First-principles data

non-crystalline Si<sub>3</sub>N<sub>4</sub> with 4.3 surface NH<sub>2</sub> and 4.3 surface NH per square nanometer, reaction N-H* + MoO2Cl2 → N-MoO2Cl* + HCl at a full inhibitor layer of butanoic acid (bound by nPrCOOH + NH2* → C4H7O2* + NH3; 4.3 per nm²), less one molecule per cell,, lateral cell area: 1.16 nm² by r2SCAN+rVV10 (remark: not checked against measurements; its edge-sharing tetrahedra may be unusually reactive; one patch of a glass that a learned potential made; the slab has a lower form) -> ΔE‡ relative to the separated reactants 0.54 eV, ΔE‡ (from the adsorbed state) 1.40 eV, reaction energy before product desorption, relative to the separated reactants 0.27 eV, reaction energy from the separated reactants to the separated products 0.51 eV
amorphous Al<sub>2</sub>O<sub>3</sub> surface bearing 7.2 OH groups per nm², reaction MoCl5 → MoCl4* + Cl* at a full inhibitor layer of butylsilane (bound by SiH3(nBu) + H* → SiC4H11* + H2; 2.7 per nm²), lateral cell area: 1.11 nm² by r2SCAN+rVV10 (remark: not checked against measurements; an unconfirmed saddle; one patch of a glass that a learned potential made; the slab has a lower form) -> ΔE‡ relative to the separated reactants -0.02 eV, ΔE‡ (from the adsorbed state) 1.03 eV, ΔE<sub>TS</sub>, inhibited minus uninhibited surface, each at its best site 1.74 eV
bare copper(111), reaction Hf(NEtMe)4 → C12H31HfN4* + H* (by C-H scission; Hf(NEtMe)4 = tetrakis(ethylmethylamido)hafnium) at a full inhibitor layer of butylphosphonic acid (bound by BuPO3H2 → PC4H10O3* + ½ H2; 5.4 per nm²), lateral cell area: 1.48 nm² by optB88-vdW//r2SCAN+rVV10 (remark: not checked against measurements; a surface atom is drawn up, over an unknown barrier; from a constrained structure, not a true saddle) -> ΔE‡ relative to the separated reactants 2.81 eV, ΔE‡ (from the adsorbed state) 3.64 eV, ΔE<sub>TS</sub>, inhibited minus uninhibited surface, each at its best site 3.74 eV
amorphous HfO<sub>2</sub> surface bearing 6.7 OH groups per nm², reaction [C5HF6O2]* + HfCp(NMe2)3 → NMe2* + [C5HF6O2]Hf(C5H5)(NMe2)2* (HfCp(NMe2)3 = (cyclopentadienyl)tris(dimethylamido)hafnium) at a full inhibitor layer of hexafluoroacetylacetone (enol) (bound by Hhfac + OH* → C5HO2F6* + H2O; 2.5 per nm²), less one molecule per cell,, lateral cell area: 1.19 nm² by rev-vdW-DF2//r2SCAN+rVV10 (remark: not checked against measurements; from a constrained structure, not a true saddle; one patch of a glass that a learned potential made; the reference layer relaxed to a lower form) -> ΔE‡ relative to the separated reactants 1.32 eV, ΔE‡ (from the adsorbed state) 2.14 eV
amorphous SiO2 with 4.1 OH per nm², reaction O-[C5H13O2Si]* + Hf(MeCp)2Me(OMe) → O-Hf(MeCp)2(OMe)* + [C5H13O2Si]Me (Hf(MeCp)2Me(OMe) = methoxo(methyl)bis(methylcyclopentadienyl)hafnium) at a full inhibitor layer of trimethoxy(propyl)silane (bound by Si(nPr)(OMe)3 + H* → SiC5H13O2* + CH4O; 2.8 per nm²), less one molecule per cell,, 1.45 nm² cell by HSE06-D3(BJ)//r2SCAN+rVV10 (remark: not checked against measurements; a spectator ligand has slipped on or left its metal; an unconfirmed saddle; one patch of a glass that a learned potential made; the slab has a lower form) -> ΔE‡ relative to the separated reactants 1.71 eV, ΔE‡ (from the adsorbed state) 2.61 eV
bare W(110), reaction Mo(MeCp)(CO)2(NO) → O* + C8H7MoNO2* (Mo(MeCp)(CO)2(NO) = dicarbonyl(methylcyclopentadienyl)(nitrosyl)molybdenum) at a full inhibitor layer of aniline (bound by aniline → C6H6N* + ½ H2; 2.0 per nm²), less one molecule per cell,, 1.48 nm² cell by r2SCAN+rVV10 (remark: not checked against measurements) -> ΔE‡ relative to the separated reactants -5.67 eV, ΔE‡ (from the adsorbed state) 0.57 eV, reaction energy before product desorption, relative to the separated reactants -9.16 eV
bare molybdenum(110), reaction Mo(MeCp)(CO)2(NO) → O* + C8H7MoNO2* (Mo(MeCp)(CO)2(NO) = dicarbonyl(methylcyclopentadienyl)(nitrosyl)molybdenum) at a full inhibitor layer of butanethiol (bound by BuSH → C4H9S* + ½ H2; 5.9 per nm²), less one molecule per cell,, lateral cell area: 1.54 nm² by r2SCAN+rVV10 (remark: not checked against measurements; the inhibitors move aside, over an unknown barrier; the top may be a constrained point on the way into the layer) -> ΔE‡ relative to the separated reactants 0.41 eV, ΔE<sub>TS</sub>, inhibited minus uninhibited surface, each at its best site 7.19 eV
bare ruthenium(0001), reaction Ru(tmm)(CO)3 → Ru(tmm)(CO)2* + CO* (Ru(tmm)(CO)3 = tricarbonyl(trimethylenemethane)ruthenium) at a full inhibitor layer of isopropanol (bound by iPrOH → C3H7O* + ½ H2; 3.8 per nm²), less one molecule per cell,, lateral cell area: 1.57 nm² by rev-vdW-DF2//r2SCAN+rVV10 (remark: not checked against measurements; an unconfirmed saddle; the inhibitors move aside, over an unknown barrier) -> ΔE‡ relative to the separated reactants -2.33 eV, ΔE‡ (from the adsorbed state) 0.21 eV, ΔE<sub>TS</sub>, inhibited minus uninhibited surface, each at its best site 1.01 eV
amorphous Si<sub>40</sub>C<sub>44</sub>H<sub>60</sub> (SiC:H, [H] = 42 at.%), reaction Si-C + H2 → Si-H + H-C of one molecule with one Si-C bond, at one 2.1 Å bond picked for a low product, with the attacked Si bonded to 4 C, and the leaving C to 4 Si at angles of 98°, 109° and 128° to the bond by r2SCAN on r2SCAN+rVV10 geometries (remark: barely checked against measurements; the glass is a bond-switching model; other bonds change too; probably about 0.2 eV too low, to judge by coupled cluster on molecules) -> transition-state energy relative to the gas-phase molecule and pristine glass 2.09 eV, ΔE‡ relative to the molecule's lowest minimum beside the bond 1.07 eV
clean TiN(100), reaction RuCp2 → C10H9Ru* + H* (by C-H scission, with the H going to the surface's N; RuCp2 = bis(cyclopentadienyl)ruthenium) at a full inhibitor layer of aniline (bound by aniline → C6H6N* + ½ H2; 4.5 per nm²), lateral cell area: 1.78 nm² by rev-vdW-DF2//r2SCAN+rVV10 (remark: not checked against measurements; from a constrained structure, not a true saddle) -> ΔE‡ relative to the separated reactants 4.44 eV, ΔE<sub>TS</sub>, inhibited minus uninhibited surface, each at its best site 4.03 eV